DFT results

(BrCl)(ICl) (space group Cm) by r2SCAN+D4 -> enthalpy of formation -0.14 eV atom⁻¹
NaCu3O2 (space group Ibam) by DFT-r2SCAN -> ρ 5.35 g/cm^3, cohesive energy E$_c$ 3.85 eV atom⁻¹
CuIn$_2$PN$_4$ (space group I-4) by DFT-r2SCAN -> enthalpy of formation -0.16 eV atom⁻¹
BaSr(CO3)2 (space group R-3c) by DD-r2SCANH with spin-orbit coupling -> DD-r2SCANH minimum direct gap minus fundamental gap 0.00 eV